DFT results

Q: What does r2SCAN meta-GGA give for dhcp Pd in P63/mmc?
A: The lattice parameter along the a axis is 2.758 Å and the c-axis length is 9.112 Å.